DFT results

r2SCAN meta-GGA run on Y3In5 (space group Cmcm, No. 63) finished: volume = 25.8 Å³ per atom